DFT results

1. bare TiSi2 (001) substrate (C54 phase), surface Ti atom (bonded to H and 8 Si, and to Si of the adsorbate; 0.1 Å above the adsorbate-free surface's top heavy atom) beside intact adsorbed SiH2Cl2, coverage 0.64 per nm²: PBEsol ΔSCF on r²SCAN+rVV10 geometries (remark: its lab check passed, but had no case like this; the thin slab distorts; the surface is metastable, as it has a lower form; its calibration, in a metal, may not carry over; at best metastable, as a reacted form is lower) core-level Ti 2p3/2 binding energy (from the Fermi level, calibrated to one measured line) 453.85 eV
2. bare, unpassivated (100) TiN, surface Ti atom (bonded to 5 N, and to O of the adsorbate; 0.2 Å above the adsorbate-free surface's top heavy atom) beside the adsorbed product of the step MoO2Cl2 → MoO2Cl* + Cl*, coverage 0.86 per nm²: r²SCAN ΔSCF on r²SCAN+rVV10 geometries (remark: its lab check passed, but had no case like this; its calibration, in a metal, may not carry over; the product may have lower forms) core-level Ti 2p3/2 binding energy (from the Fermi level, calibrated to one measured line) 455.37 eV
3. clean rutile TiO2(110) surface: HSE06 ΔSCF on r²SCAN+rVV10 geometries (remark: its calibration, in a metal, may not carry over) core-level Ti 2p3/2 binding energy (interior line, about 4 Å deep, from the vacuum level, calibrated to one measured line) 464.07 eV
4. amorphous HfO2 capacitor with TiN(001) electrodes and 5.2 excess O atoms per nm², Ti atom (bonded to 6 N at 1.74 to 2.55 Å; bonded to the added N; 0.3 Å outside the electrode's outer plane) at N on O's site (2.1 Å into the amorphous HfO2 from the electrode's outer plane) in a stack: LAK ΔSCF on r²SCAN geometries (remark: atoms' shifts narrowly missed their lab check; one small model of the interface; the stack has a lower, rebuilt form) core-level Ti 2p3/2 binding energy (from the Fermi level, calibrated to one measured line) 455.07 eV, core-level Ti 2p binding-energy shift (relative to the mean line inside the electrode without the defect) 0.14 eV
5. amorphous ZrO2 capacitor with TiN(001) electrodes and 5.2 excess O atoms per nm², Ti atom (bonded to 1 O at 1.83 Å and 5 N at 2.12 to 2.33 Å; in the electrode's outer plane) in a stack: PBEsol ΔSCF on r²SCAN geometries (remark: atoms' shifts narrowly missed their lab check; one small model of the interface) core-level Ti 2p3/2 binding energy (from the Fermi level, calibrated to one measured line) 456.38 eV, core-level Ti 2p binding-energy shift (relative to the mean line inside the electrode) 0.85 eV, initial-state part of the Ti 2p shift (relative to the mean line inside the electrode) 0.63 eV, final-state (screening) part of the Ti 2p shift (relative to the mean line inside the electrode) 0.22 eV